SrY2Te4 (space group P2/m, monoclinic) by PBEsol (remark: without LO-TO splitting) -> ω_max(Γ) 189 cm-1